With PBEsol, we obtain for MgMnSi (space group P4/nmm, no. 129) a bulk modulus B of 103 GPa. Calculations on Cd3Hg3SSe5 (space group P3m1, no. 156) with PBEsol yield a bulk modulus B of 53 GPa. With LDA, we obtain for PtTiGeSi (space group P4mm, no. 99) a bulk modulus B of 164 GPa. With MACE-MPA-0 (machine-learned potential), we obtain for ZnHfO3 (space group R-3, no. 148) a bulk modulus B of 153 GPa. With r2SCAN, we obtain for Ta4NbV3Fe4 (space group P2/m, no. 10) a bulk modulus B of 237 GPa. With PET-OMat-S+D3(BJ) (machine-learned potential), we obtain for C6N4 (space group P21/c, no. 14) a bulk modulus B of 7 GPa. With PET-OMat-S (machine-learned potential), we obtain for ordered Ta0.5Nb0.5WCo4 (space group P3m1, no. 156) a bulk modulus B of 222 GPa. With PBEsol, we obtain for Mn2Pd3Ni3 (space group Pmmm, no. 47) a bulk modulus B of 186 GPa. With PET-OMAD-S (machine-learned potential), we obtain for YZr2Ge4 (space group Immm, no. 71) a bulk modulus B of 96 GPa. With r2SCAN, we obtain for AgGaClBr3 (space group P1, no. 1) a bulk modulus B of 8 GPa. Calculations on MgSn2CdTe4 (space group P2/m) with PBEsol yield a bulk modulus B of 49 GPa. With PET-MAD-S 1.6 (machine-learned potential), we obtain for KLaCl4 (space group P4/mmm, no. 123) (using the KLaBr4 cell parameters) a bulk modulus B of 13 GPa. With PBEsol, we obtain for BaPd2Cd (space group Pmmn, no. 59) a bulk modulus B of 44 GPa. Calculations on NaCrS2 (space group P-3m1, no. 164) with r2SCAN yield a bulk modulus B of 66 GPa. Calculations on FeCo8 (space group I4/mmm, no. 139) with EAM (force field) yield a bulk modulus B of 170 GPa. With PBEsol, we obtain for HgInPSe (space group R3m, no. 160) a bulk modulus B of 59 GPa. With GAM, we obtain for Ga2AlAs2Sb (space group P3m1, no. 156) a bulk modulus B of 48 GPa. Calculations on Cu2PbSe2Te (space group Imm2, no. 44) with PET-OMat-S (machine-learned potential) yield a bulk modulus B of 48 GPa. Calculations on Ag5SnSb (space group P4/mmm) with SevenNet-0 (machine-learned potential) (remark: doubtful: it relaxed to a cell whose proportions differ from the given one's by over 8%) yield a bulk modulus B of 69 GPa. Calculations on RuTi2O6 (space group P312, no. 149) with SevenNet-l3i5 (machine-learned potential) yield a bulk modulus B of 213 GPa. With HSE12s, we obtain for Sr2Ti2O5 (space group P4/mmm, no. 123) a bulk modulus B of 153 GPa. With PET-MAD-S 1.6 (machine-learned potential), we obtain for Ti15Al6Bi2As (space group Fmmm, no. 69) a bulk modulus B of 106 GPa. Calculations on C6F4BrNO (space group P21, no. 4) with rVV10 yield a bulk modulus B of 12 GPa. With SevenNet-0 (machine-learned potential), we obtain for Sr2ZrO2Se2 (space group I4/mmm, no. 139) a bulk modulus B of 66 GPa. Calculations on CdPt2Al (space group P4/mmm) with SevenNet-l3i5 (machine-learned potential) yield a bulk modulus B of 173 GPa. Calculations on VCuSn2 (space group P4/mmm, no. 123) with optB88-vdW (remark: not the ground state; doubtful) yield a bulk modulus B of 98 GPa. With PBEsol, we obtain for CsLi3Ta4O12 (space group Im-3) a bulk modulus B of 124 GPa. With LDA, we obtain for Ba2Se3 (space group P-1, no. 2) a bulk modulus B of 41 GPa. Calculations on SrRu2GeAs (space group Fmm2, no. 42) (ordered variant in Fmm2) with PET-OMAD-S (machine-learned potential) yield a bulk modulus B of 94 GPa. With r2SCAN, we obtain for Sc2IrCu (space group Fm-3m, no. 225) a bulk modulus B of 135 GPa. Calculations on Co3AgCu2 (space group P3m1) with MACE-MPA-0 (machine-learned potential) yield a bulk modulus B of 143 GPa. Calculations on VNi4S4 (space group I-42m, no. 121) with PET-OMat-S (machine-learned potential) yield a bulk modulus B of 112 GPa.